Simulation summary

HSE06 ΔSCF on r2SCAN geometries predicts that Mo_W–H_i in 2H-WS2 (2H polytype, at the measured lattice, charge -1, atom: S with 1 H at 1.45 Å, 2 W at 2.42 to 2.43 Å and 1 Mo at 2.73 Å, 1.4 Å from the defect) (remark: such values missed their lab check, which had only other elements) has a S 2p XPS chemical shift relative to the defect-free host of -0.15 eV.
PBEsol ΔSCF on r2SCAN geometries predicts that Vac_Zn–H_i in cubic ZnS (charge -1, atom: S with 1 H at 1.36 Å and 3 Zn at 2.38 to 2.39 Å, 1.4 Å from the defect) (remark: such values missed their lab check, which had only other elements) has a S 2p XPS chemical shift relative to the defect-free host of 0.64 eV.
r2SCAN ΔSCF gives Ca_Ga–S_N in GaN (charge 0, atom: S with 3 Ga at 2.23 Å and 1 Ca at 2.53 Å, part of the defect) (remark: such values missed their lab check, which had only other elements) a S 2p XPS chemical shift vs. S on the N site (q = +1) of -0.77 eV, an initial-state S 2p binding-energy shift with respect to the S_N defect with charge +1 of -0.87 eV and a final-state screening term in ΔEB(S 2p) relative to S_N(q = +1) of 0.10 eV.